DFT results

1. δ-GaSe in P63mc, +1.2% biaxial strain in the (0001) plane: PBE+D3(BJ) strain along the (0001) plane normal -0.698 %